Simulation summary

According to r2SCAN, Ti$_5$GeTe$_2$ (I4/mcm) has a density of 6.75 g cm⁻³, an energy relative to the most stable decomposition products of 52 meV per atom, a cohesive energy of 4.61 eV per atom and a total DOS at the Fermi energy of 0.76 per eV per atom.
According to r2SCAN, Ti$_2$Al intermetallic (P6$_3$/mmc) has a density of 4.13 g cm⁻³, a cohesive energy of 4.66 eV per atom and a total DOS at the Fermi energy of 1.005 per eV per atom.
At the r2SCAN level, Cs2CoBr4 (Pnma) shows a density of 3.98 g cm⁻³, an energy relative to the most stable decomposition products of -20 meV per atom and a cohesive energy of 3.14 eV per atom.
At the r2SCAN level, NaTa$_3$O$_6$ (sodium tantalum oxide) (Immm) shows a density of 9.30 g cm⁻³, an energy relative to the most stable decomposition products of -17 meV per atom, a cohesive energy of 7.01 eV per atom and a total DOS at the Fermi energy of 0.11 per eV per atom.